Computed values

## α-cristobalite SiO2(101) slab bearing 4.9 single silanols (≡Si-OH) per square nanometer of surface, band of the Si-O stretch of OH bonded to Si (mixed with the motion of the slab's own bonds; bend of OH bonded to Si; the higher in wavenumber of 2 such; 2 modes per cell) at the reacting site after the step O-H* + SiMe3(NEt2) → O-SiMe2(NEt2)* + CH4, 1.6 nm² cell
r2SCAN+rVV10 results
remark: the product may have lower forms
bond length averaged over the stretching bonds: 1.619 Å
Cartesian harmonic force constant k coupling the two atoms along their bond: 26.8 eV/Å²
contrib. of named motion to band: 67 %